Computed values

Within r²SCAN ΔSCF, an O atom (neighbours Ga at 1.85 Å (which has 4 O), In at 2.06 Å (4 O), In at 2.10 Å (4 O); 2.82 Å from the defect) at an O vacancy holding one H (charge -1; as H on metal; the missing O was bonded to 1 In and 2 Zn; nearest metals In at 1.7 Å, Zn at 1.8 Å, Zn at 1.9 Å, Zn at 2.5 Å and Zn at 3.2 Å) in InGaZnO₄ (amorphous, low density, 5.24 g/cm³) (remark: not checked against measurements; a learned potential made the glass; metals trap two of the electrons, and in HSE06 such forms are almost never as stable as charge +1; without the cell's charged background, about 0.2 eV higher per unit of positive charge) is found to have an O 1s XPS binding energy shift vs. the mean over O atoms in the defect-free film of 0.29 eV.
Within HSE06 ΔSCF, an O atom (bonded to 3 Al at 1.80 to 1.96 Å; 2.7 Å from the defect's centre; 2.6 Å into the amorphous Al2O3 from the interface) at an O vacancy (charge +2; 3.3 Å into the amorphous Al2O3 from the interface) in a stack of Al2O3 on cation-terminated In0.5Ga0.5As(001) (remark: atoms' shifts narrowly missed their lab check; one small model of the interface; the alloy is an ordered stand-in) is found to have a ΔBE(O 1s) vs. the interior mean of defect-free amorphous Al₂O₃ of 0.22 eV.
An O atom (bonded to 3 Al at 1.83 to 1.90 Å; 2.5 Å from the defect's centre; 1.3 Å into the amorphous Al2O3 from the interface at the N face (000-1) of Al0.25Ga0.75N) at an O vacancy (charge 0; 3.2 Å into the amorphous Al2O3 from the interface at the N face (000-1) of Al0.25Ga0.75N) in a stack of Al₂O₃ on (0001)-oriented Al₀.₂₅Ga₀.₇₅N was studied in r²SCAN ΔSCF on HSE06 geometries (remark: atoms' shifts narrowly missed their lab check; one small model of the interface; the glass has partly ordered), where its ΔBE(O 1s) vs. the interior mean of defect-free amorphous Al₂O₃ equals 0.23 eV.
An O atom (neighbours In at 2.16 Å (which has 5 O), In at 2.17 Å (6 O), In at 2.28 Å (4 O), In at 2.59 Å (5 O); 3.4 Å from the defect) at an O vacancy (charge 0; the missing O was bonded to 2 In and 2 Ga; nearest metals In at 2.1 Å, In at 2.1 Å, Ga at 2.1 Å, Ga at 2.4 Å and In at 3.5 Å) in amorphous In-Ga-Zn-O (In:Ga:Zn = 3:2:1) was studied in r²SCAN ΔSCF (remark: not checked against measurements; a learned potential made the glass), where its O 1s XPS binding energy shift vs. the mean over O atoms in the defect-free film equals -1.23 eV.
A substitutional Sn impurity at the Hf site (SnHf) in monoclinic hafnia [P2₁/c] (charge 0, atom: O with 1 Sn at 2.11 Å and 3 Hf at 2.18 to 2.28 Å, 2.1 Å from the defect) was studied in r²SCAN ΔSCF (remark: such values missed their lab check), where its O 1s BE shift referenced to the same crystallographic site in the pristine host equals 0.09 eV, its O 1s core-level shift with respect to the site-averaged pristine bulk value equals 0.34 eV, its O 1s initial-state CLS vs. the equivalent site in defect-free bulk equals 0.21 eV and its final-state relaxation contribution to the O 1s BE shift from the perfect-lattice value at the same site equals -0.12 eV.
An O atom (in OH; bonded to H, and to Ti of the surface; accepting an H bond from O) of reacted H2O2 (split into OH (on Ti) and OH (on Si and Ti)) on clean C54-TiSi₂(001) (areal coverage of 0.64 per square nanometer) was studied in RPBE ΔSCF on r²SCAN+rVV10 geometries (remark: not checked against measurements; the thin slab distorts; the surface is metastable, as it has a lower form; other products may be lower), where its O 1s binding energy shift vs. O bound to H and O in gaseous H₂O₂, after adding the work function of the adsorbate-free surface equals -5.90 eV.
Within r²SCAN ΔSCF, As on Al's site in alpha-Al2O3 [R-3c] (charge -2, atom: O with 3 Al at 1.82 to 1.91 Å and 1 As at 2.00 Å, 2.0 Å from the defect) (remark: such values missed their lab check) is found to have a ΔBE(O 1s) vs. defect-free bulk of -1.34 eV, an initial-state contribution to the O 1s core-level shift relative to the perfect crystal of -0.82 eV and a screening contribution to the O 1s binding-energy shift with respect to the pristine crystal of -0.52 eV.
An O atom (bonded to 2 Si at 1.61 Å with an angle of 158°; 3.4 Å from the defect's centre; 2.2 Å into the amorphous SiO2 from the interface) at interstitial H (charge +1; 4.5 Å into the amorphous SiO2 from the interface) in a stack of SiO₂/Si₀.₇₅Ge₀.₂₅(001) strained to Si was studied in HSE06 ΔSCF (remark: atoms' shifts narrowly missed their lab check; one small model of the interface; the alloy is an ordered stand-in), where its E_B(O 1s, with defect) − E_B(O 1s, same atom without defect) equals 0.61 eV.
An O atom (bonded to 3 Al at 1.70 to 1.88 Å; 5.0 Å from the defect's centre; 5.1 Å into the amorphous Al2O3 from the interface at the Ga face (0001) of GaN) at an O vacancy (charge 0; 3.6 Å into the amorphous Al2O3 from the interface at the Ga face (0001) of GaN) in a stack of Al2O3 on GaN(0001) was studied in HSE06 ΔSCF (remark: atoms' shifts narrowly missed their lab check; one small model of the interface; the glass has partly ordered), where its E_B(O 1s, with defect) − E_B(O 1s, same atom without defect) equals 0.01 eV.
An O atom (bonded to 2 Si at 1.65 to 1.66 Å with an angle of 138°; 2.3 Å from the defect's centre; 0.1 Å into the Si from the Si/SiO2 interface at the channel's upper face) at a Si dangling bond (backed by two Si and one O) with added Cl (charge 0; 0.2 Å into the Si from the Si/SiO2 interface at the channel's upper face) in a stack of HfO₂/SiO₂ on a (001)-oriented silicon substrate was studied in r²SCAN ΔSCF on HSE06 geometries (remark: atoms' shifts narrowly missed their lab check; one small model of the interface), where its E_B(O 1s, with defect) − E_B(O 1s, same atom without defect) equals 0.17 eV.
Within HSE06 ΔSCF, an O atom (bonded to 1 H at 1.00 Å, 1 Ga at 1.87 Å and 1 Zn at 1.97 Å; bonded to the added H; 2.5 Å into the amorphous In3GaZn2O8 from the interface) at an O vacancy with added 2 H (charge +4; 0.3 Å into the amorphous In3GaZn2O8 from the interface) in a stack of a-Al₂O₃ on a-In₃GaZn₂O₈ (remark: atoms' shifts narrowly missed their lab check; one small model of the interface; includes a wider rearrangement of the stack; the passivant doesn't stay bonded at the defect; a lower structure may be missing) is found to have a ΔBE(O 1s) vs. the interior mean of defect-free amorphous In₃GaZn₂O₈ of 2.11 eV.
Within HSE06 ΔSCF on r²SCAN geometries, the O vacancy (VO) in monoclinic gallium(III) oxide (charge +2, on the Ga site with 4 O at 1.84 to 1.87 Å and the O site with 4 Ga at 1.87 to 2.08 Å, atom: O with 4 Ga at 1.89 to 2.06 Å, 2.1 Å from the defect) (remark: such values missed their lab check) is found to have an O 1s BE shift referenced to the same crystallographic site in the pristine host of 1.17 eV and an O 1s core-level shift with respect to the site-averaged pristine bulk value of 0.94 eV.
Within r²SCAN ΔSCF on HSE06 geometries, an O atom (bonded to 2 Si at 1.63 to 1.66 Å with an angle of 121°; 1.0 Å into the amorphous Si3N4 from the interface) in a stack of SiO₂/Si₃N₄ stack (remark: atoms' shifts narrowly missed their lab check; one small model of the interface; includes this model's interface dipole) is found to have an oxygen 1s binding energy minus its average over the interior of the amorphous SiO₂ layer of -0.58 eV.
An O atom (neighbours Ga at 1.82 Å (which has 4 O), Zn at 1.94 Å (4 O), Zn at 2.02 Å (4 O); 2.57 Å from the defect) at interstitial H (charge -1; as H on metal; nearest metals Zn at 1.6 Å, Zn at 1.8 Å, In at 2.9 Å, Zn at 3.0 Å and In at 3.3 Å) in amorphous In-Ga-Zn-O (In:Ga:Zn = 1:1:4) was studied in r²SCAN ΔSCF (remark: not checked against measurements; a learned potential made the glass; usually not the lowest form at this charge; without the cell's charged background, about 0.2 eV higher per unit of positive charge), where its O 1s XPS binding energy shift vs. the mean over O atoms in the defect-free film equals -0.48 eV.
Within PBEsol ΔSCF on HSE06 geometries, an O atom (bonded to 1 Si at 1.68 Å and 2 Al at 1.91 to 1.99 Å; 1.8 Å from the defect's centre; 1.2 Å into the amorphous Al2O3 from the interface) at an O vacancy (charge 0; 0.2 Å into the amorphous Al2O3 from the interface) in a stack of Al₂O₃ layer on the (001) surface of silicon (remark: atoms' shifts narrowly missed their lab check; one small model of the interface; includes a wider rearrangement of the stack) is found to have a ΔBE(O 1s) vs. the interior mean of defect-free amorphous Al₂O₃ of -0.28 eV, an O 1s core-level shift in the initial-state approximation, relative to the average for atoms inside the amorphous Al₂O₃ in the absence of the defect of 0.57 eV and an O 1s CLS, screening part (ref. mean line inside defect-free a-Al₂O₃) of -0.85 eV.
A hydroxyl's O at interstitial H (charge +1) in indium gallium oxide (amorphous, 1 In per 1 Ga) was studied in HSE06 ΔSCF on r²SCAN geometries (remark: a learned potential made the glass; without the cell's charged background, about 0.2 eV higher per unit of positive charge; some sites include a lasting rearrangement of the glass), where its O 1s XPS binding energy shift from the oxygen average of the defect-free film, mean of the 4 sites coordinated to 1 In and 1 Ga equals 1.09 eV.
Within LAK ΔSCF on r²SCAN geometries, an O atom (of a hydroxyl; neighbours Zn at 2.00 Å (which has 4 O), In at 2.13 Å (6 O), In at 2.22 Å (6 O); H at 1.026 Å; 1.03 Å from the defect) at interstitial H (charge +1; as a hydroxyl; nearest metals Zn at 2.2 Å, Zn at 2.6 Å, In at 2.6 Å, In at 2.7 Å and In at 2.8 Å) in amorphous In-Ga-Zn-O (In:Ga:Zn = 4:2:3) (remark: a learned potential made the glass; without the cell's charged background, about 0.2 eV higher per unit of positive charge) is found to have an O 1s XPS binding energy shift vs. the mean over O atoms in the defect-free film of 1.38 eV.
Within HSE06 ΔSCF on r²SCAN geometries, an O atom (neighbours Zn at 1.92 Å (which has 4 O), Zn at 1.94 Å (4 O), In at 2.01 Å (4 O); 3.12 Å from the defect) at an O vacancy (charge +2; the missing O was bonded to 3 In; nearest metals In at 2.5 Å, In at 2.5 Å, In at 2.5 Å, In at 3.3 Å and Zn at 3.4 Å) in amorphous In-Ga-Zn-O (In:Ga:Zn = 2:1:2) (remark: not checked against measurements; a learned potential made the glass; includes a lasting rearrangement of the glass; without the cell's charged background, about 0.2 eV higher per unit of positive charge) is found to have an O 1s XPS binding energy shift vs. the mean over O atoms in the defect-free film of 0.07 eV.
Within r²SCAN ΔSCF on HSE06 geometries, an O atom (bonded to 2 Zr at 2.03 to 2.10 Å and 1 Hf at 2.15 Å; 5.8 Å into the orthorhombic Hf0.5Zr0.5O2 from the interface) in a stack of amorphous SiO₂ with an orthorhombic Hf₀.₅Zr₀.₅O₂(100) overlayer (remark: atoms' shifts narrowly missed their lab check; one small model of the interface; the alloy is an ordered stand-in) is found to have an O 1s core-level shift (CLS) from the average BE inside the orthorhombic Hf₀.₅Zr₀.₅O₂ layer of -0.09 eV.
An O atom (bonded to 2 Si at 1.66 Å with an angle of 118°; 2.6 Å from the defect's centre; 0.9 Å into the amorphous SiO2 from the interface at the Si face (0001) of 4H-SiC) at an O vacancy (charge 0; 0.9 Å into the amorphous SiO2 from the interface at the Si face (0001) of 4H-SiC) in a stack of nitrided SiO₂ on the (0001) and (000-1) faces of 4H-SiC was studied in PBEsol ΔSCF on HSE06 geometries (remark: atoms' shifts narrowly missed their lab check; one small model of the interface), where its ΔBE(O 1s) vs. the interior mean of defect-free amorphous SiO₂ equals -0.92 eV, its O 1s core-level shift in the initial-state approximation, relative to the average for atoms inside the amorphous SiO₂ in the absence of the defect equals 0.14 eV and its O 1s CLS, screening part (ref. mean line inside defect-free a-SiO₂) equals -1.06 eV.
Within r²SCAN ΔSCF, an O atom (neighbours Ga at 1.81 Å (which has 4 O), Ga at 1.82 Å (4 O); 3.42 Å from the defect) at an O vacancy holding one H (charge -1; as H on metal; the missing O was bonded to 1 In, 1 Ga and 1 Zn; nearest metals Zn at 1.5 Å, Ga at 1.6 Å, In at 2.4 Å, Ga at 3.1 Å and Zn at 3.3 Å) in amorphous In-Ga-Zn-O (In:Ga:Zn = 1:3:2) (remark: not checked against measurements; a learned potential made the glass; the structure isn't a minimum in HSE06; metals trap two of the electrons, and in HSE06 such forms are almost never as stable as charge +1; without the cell's charged background, about 0.2 eV higher per unit of positive charge) is found to have an O 1s XPS binding energy shift vs. the mean over O atoms in the defect-free film of -0.66 eV.
An O atom (neighbours Ga at 1.80 Å (which has 4 O), Zn at 1.87 Å (4 O), In at 2.14 Å (6 O)) in amorphous In-Ga-Zn-O (In:Ga:Zn = 1:1:2) (quenched structure 4, no defects) was studied in HSE06 ΔSCF on r²SCAN geometries (remark: not checked against measurements; a learned potential made the glass), where its O 1s XPS binding energy shift vs. the mean over O atoms in the defect-free film equals 0.21 eV.
An O atom (bonded to H and C, and to W of the surface; donating an H bond to O) of intact adsorbed hexafluoroacetylacetone (enol) on pristine W(110) (areal coverage of 0.88 per square nanometer) was studied in RPBE ΔSCF on r²SCAN+rVV10 geometries (remark: not checked against measurements), where its core-level O 1s binding-energy shift (relative to O bonded to H and C in gaseous Hhfac, after adding the adsorbate-free surface's work function) equals -2.74 eV.
An O atom (bonded to 2 Si at 1.62 to 1.66 Å with an angle of 135°; 0.2 Å into the amorphous SiO2 from the interface) in a stack of model of the nitrided Si(110)–SiO₂ interface was studied in r²SCAN ΔSCF on HSE06 geometries (remark: atoms' shifts narrowly missed their lab check; one small model of the interface), where its oxygen 1s binding energy minus its average over the interior of the amorphous SiO₂ layer equals -0.98 eV.
Within HSE06 ΔSCF on r²SCAN geometries, a vacancy of O next to interstitial H in rutile SnO2 [P42/mnm] (charge +1, atom: O with 3 Sn at 2.05 to 2.10 Å, 2.6 Å from the defect) (remark: such values missed their lab check; the H fills the vacancy) is found to have a ΔBE(O 1s) vs. defect-free bulk of 0.57 eV.
An O atom (bonded to 3 Zr at 2.08 to 2.24 Å and 1 La at 2.34 Å; bonded to the added La; 4.6 Å into the monoclinic ZrO2(010) from the electrode's outer plane) at La on Zr's site (2.8 Å into the monoclinic ZrO2(010) from the electrode's outer plane) in a stack of TiN(001)/m-ZrO₂(010)/TiN(001) stack with 5.5 extra O atoms per nm² was studied in LAK ΔSCF on r²SCAN geometries (remark: atoms' shifts narrowly missed their lab check; one small model of the interface; includes a wider rearrangement of the stack; the shift's zero is unsure by a few tenths of an eV), where its O 1s CLS vs. the average BE 3–5.5 Å from the metal in defect-free m-ZrO₂(010) equals -0.01 eV.
Within LAK ΔSCF on r²SCAN geometries, an O atom (neighbours Ga at 1.86 Å (which has 4 O), Ga at 1.96 Å (4 O), In at 2.27 Å (5 O), In at 2.57 Å (6 O); 2.08 Å from the defect) at an O vacancy (charge 0; the missing O was bonded to 1 In, 2 Ga and 1 Zn; nearest metals In at 1.7 Å, Ga at 2.0 Å, Zn at 2.1 Å, Ga at 2.2 Å and In at 3.7 Å) in amorphous In-Ga-Zn-O (In:Ga:Zn = 3:1:2) (remark: not checked against measurements; a learned potential made the glass; it may ionize in a larger cell) is found to have an O 1s XPS binding energy shift vs. the mean over O atoms in the defect-free film of 0.26 eV.
Within PBEsol ΔSCF on r²SCAN geometries, the Hf–vacancy complex (HfSi–VSi) in α-quartz silica (charge 0, atom: O with 2 O at 1.44 to 1.48 Å and 1 Hf at 2.44 Å, part of the defect) (remark: such values missed their lab check; less sure, as charge may have moved towards the hole) is found to have a ΔBE(O 1s) vs. defect-free bulk of 3.70 eV.
An O atom (bonded to 5 Hf at 2.13 to 2.79 Å; 2.3 Å from the defect's centre; 6.1 Å into the amorphous HfO2 from the interface) at an O vacancy (charge +2; 6.1 Å into the amorphous HfO2 from the interface) in a stack of a-HfO₂ on monolayer MoS₂ was studied in PBEsol ΔSCF on HSE06+D3(BJ) geometries (remark: atoms' shifts narrowly missed their lab check; one small model of the interface; includes a wider rearrangement of the stack), where its ΔBE(O 1s) vs. the interior mean of defect-free amorphous HfO₂ equals 0.41 eV, its O 1s core-level shift in the initial-state approximation, relative to the average for atoms inside the amorphous HfO₂ in the absence of the defect equals 0.58 eV and its O 1s CLS, screening part (ref. mean line inside defect-free a-HfO₂) equals -0.17 eV.
Within HSE06 ΔSCF, an O atom (bonded to 4 Hf at 2.07 to 2.79 Å; 1.9 Å from the defect's centre; 2.2 Å into the monoclinic HfO2 from the interface) at an O vacancy (charge +2; 1.5 Å into the monoclinic HfO2 from the interface) in a stack of m-HfO₂(001) on a-SiO₂ (remark: atoms' shifts narrowly missed their lab check; one small model of the interface) is found to have an O 1s core-level shift relative to the mean binding energy inside the defect-free monoclinic HfO₂ of 1.27 eV.
An O atom (bonded to H and C; donating an H bond to O) of intact adsorbed EtCOOH on (0001) face of ruthenium with 25% of its hcp hollows filled by oxygen in a 2×2 superstructure (areal coverage of 0.99 per square nanometer) was studied in RPBE ΔSCF on r²SCAN+rVV10 geometries (remark: not checked against measurements), where its core-level O 1s binding-energy shift (relative to O bonded to H and C in gaseous EtCOOH, after adding the adsorbate-free surface's work function) equals -1.64 eV.
Within PBEsol ΔSCF on HSE06 geometries, an O atom (bonded to 3 Hf at 2.09 to 2.22 Å and 1 Zn at 2.17 Å; 1.5 Å into the amorphous HfO2 from the interface) in a stack of a-HfO₂ on a-InGaZnO₄ (remark: atoms' shifts narrowly missed their lab check; one small model of the interface; the band offset between the layers probably has the wrong sign) is found to have an oxygen 1s binding energy minus its average over the interior of the amorphous InGaZnO₄ layer of -0.24 eV, an initial-state component of the oxygen 1s chemical shift from the mean peak position inside the amorphous InGaZnO₄ of -0.39 eV and a screening contribution to the O 1s binding energy shift relative to the average in the amorphous InGaZnO₄ interior of 0.15 eV.